At the r2SCAN level, CuMgVO4 (space group Cmcm) shows a mass density of 4.39 g/cc, an energy relative to the most stable decomposition products of 19 meV/atom and a cohesive energy per atom of 5.37 eV atom⁻¹.
At the r2SCAN+rVV10 level, TiMoB (space group Cmcm) shows a mass density of 7.09 g/cc, an energy relative to the most stable decomposition products of 3 meV/atom, a cohesive energy per atom of 6.38 eV atom⁻¹ and a total density of states (TDOS) at E_F of 0.47 per eV per atom.
According to r2SCAN, Pb16Ti15MoO48 (space group Fmm2) has a mass density of 7.76 g/cc, an energy relative to the most stable decomposition products of 13 meV/atom, a cohesive energy per atom of 5.70 eV atom⁻¹ and a total density of states (TDOS) at E_F of 0.00 per eV per atom.
At the r2SCAN+rVV10 level, Nb2Se2S (space group P21/m) shows a mass density of 6.47 g/cc, an energy relative to the most stable decomposition products of 85 meV/atom, a cohesive energy per atom of 5.45 eV atom⁻¹ and a total density of states (TDOS) at E_F of 0.41 per eV per atom.
At the r2SCAN+rVV10 level, Y4BS3 (space group Cmmm) shows a mass density of 4.62 g/cc, an energy relative to the most stable decomposition products of 12 meV/atom, a cohesive energy per atom of 6.03 eV atom⁻¹ and a total density of states (TDOS) at E_F of 0.25 per eV per atom.
According to LDA, Bi3TeS6 (space group P21/m) has a mass density of 6.27 g/cc, an energy relative to the most stable decomposition products of 73 meV/atom and a total density of states (TDOS) at E_F of 0.06 per eV per atom.
According to r2SCAN, CuGe53 (space group F-43m) has a mass density of 5.29 g/cc, an energy relative to the most stable decomposition products of 26 meV/atom, a cohesive energy per atom of 3.85 eV atom⁻¹ and a total density of states (TDOS) at E_F of 0.09 per eV per atom.
According to r2SCAN+U, Na2Ni3O5 (space group C2/m) has a mass density of 5.13 g/cc, an energy relative to the most stable decomposition products of 33 meV/atom and a total density of states (TDOS) at E_F of 0.18 per eV per atom.
At the r2SCAN+rVV10 level, clinopyroxene-type LiVO3 shows a mass density of 3.10 g/cc, an energy relative to the most stable decomposition products of 17 meV/atom and a cohesive energy per atom of 5.56 eV atom⁻¹. As measured, LiVO3 (C2/c) has a density of 3.005 g/cm³ (single crystal, Archimedes).
At the r2SCAN level, ZrVO4 (space group P2/c) shows a mass density of 5.49 g/cc, an energy relative to the most stable decomposition products of 16 meV/atom and a cohesive energy per atom of 6.79 eV atom⁻¹.
According to r2SCAN, Y3SiN2 (space group P63/mmc) has a mass density of 5.11 g/cc, an energy relative to the most stable decomposition products of 158 meV/atom, a cohesive energy per atom of 5.88 eV atom⁻¹ and a total density of states (TDOS) at E_F of 0.17 per eV per atom.
According to r2SCAN, Ac3Pt4Ga4 (space group Immm) has a mass density of 11.47 g/cc, an energy relative to the most stable decomposition products of -10 meV/atom, a cohesive energy per atom of 5.13 eV atom⁻¹ and a total density of states (TDOS) at E_F of 0.56 per eV per atom.
According to r2SCAN, Nb4NiSn2 (space group I4/mcm) has a mass density of 8.20 g/cc, an energy relative to the most stable decomposition products of 108 meV/atom, a cohesive energy per atom of 5.42 eV atom⁻¹ and a total density of states (TDOS) at E_F of 0.81 per eV per atom.
At the r2SCAN level, Yb(NO3)3 (space group P21/c) shows a mass density of 3.67 g/cc, an energy relative to the most stable decomposition products of -124 meV/atom and a cohesive energy per atom of 4.15 eV atom⁻¹.
According to r2SCAN+U, Sc2Ti2O7 (space group C2/m) has a mass density of 3.42 g/cc and an energy relative to the most stable decomposition products of 18 meV/atom.
At the r2SCAN level, Sc5Sb4Te (space group Immm) shows a mass density of 5.48 g/cc, an energy relative to the most stable decomposition products of 6 meV/atom, a cohesive energy per atom of 4.44 eV atom⁻¹ and a total density of states (TDOS) at E_F of 0.26 per eV per atom.
At the r2SCAN level, MgV36Rh17C18 (space group P-6m2) shows a mass density of 7.72 g/cc, an energy relative to the most stable decomposition products of 35 meV/atom, a cohesive energy per atom of 6.08 eV atom⁻¹ and a total density of states (TDOS) at E_F of 0.77 per eV per atom.
According to r2SCAN+U, Li2Mn2(PO4)3 (space group P-1) has a mass density of 3.13 g/cc and an energy relative to the most stable decomposition products of 22 meV/atom.
According to r2SCAN, CsMo3S3 (space group P63/m) has a mass density of 5.05 g/cc, an energy relative to the most stable decomposition products of -64 meV/atom and a cohesive energy per atom of 4.75 eV atom⁻¹.
At the r2SCAN+rVV10 level, Mg2SeS (space group P3m1) shows a mass density of 2.74 g/cc, an energy relative to the most stable decomposition products of 43 meV/atom and a cohesive energy per atom of 3.90 eV atom⁻¹.
According to r2SCAN+rVV10, SrSnSb2 (space group R-3m) has a mass density of 5.79 g/cc, an energy relative to the most stable decomposition products of 217 meV/atom, a cohesive energy per atom of 3.16 eV atom⁻¹ and a total density of states (TDOS) at E_F of 0.61 per eV per atom.
At the r2SCAN level, AcB6 (space group Pm-3m) shows a mass density of 6.53 g/cc, an energy relative to the most stable decomposition products of -264 meV/atom, a cohesive energy per atom of 6.42 eV atom⁻¹ and a total density of states (TDOS) at E_F of 0.10 per eV per atom.
At the r2SCAN level, Mn4FeGe3 (space group P-31m) shows a mass density of 7.38 g/cc, an energy relative to the most stable decomposition products of -7 meV/atom, a cohesive energy per atom of 3.83 eV atom⁻¹ and a total density of states (TDOS) at E_F of 0.38 per eV per atom.
According to r2SCAN, TmAgMo2O8 (space group P2/c) has a mass density of 6.65 g/cc and an energy relative to the most stable decomposition products of 8 meV/atom.